{"formula": "CuTe2Cl", "case": "2D sheet", "xc": "PBE", "E_vac − E_VBM [eV]": 5.15}
{"formula": "Sb2STe2", "case": "2D sheet", "xc": "PBE", "remark": "doubtful", "E_vac − E_VBM [eV]": 5.82}
{"formula": "BiSbSe2Te", "case": "2D sheet", "xc": "PBEsol", "E_vac − E_VBM [eV]": 5.60}
{"formula": "GeSe", "case": "2D sheet", "xc": "HSEsol", "E_vac − E_VBM [eV]": 4.51}
{"formula": "WMoO6", "case": "sheet, +1% uniaxial strain along a shortest lattice vector", "xc": "PBEsol+U", "remark": "doubtful", "E_vac − E_VBM [eV]": 8.16}
{"formula": "InGaSSe", "case": "2D sheet", "xc": "r2SCAN+D3(BJ)", "E_vac − E_VBM [eV]": 6.29}
{"formula": "Bi2Sb2SeTe5", "case": "sheet", "xc": "LDA", "remark": "doubtful", "E_vac − E_VBM [eV]": 5.27}
{"formula": "ordered MoS1.5Se0.5", "case": "2D sheet, +1% biaxial strain in its plane", "xc": "PBE", "remark": "doubtful", "E_vac − E_VBM [eV]": 5.94}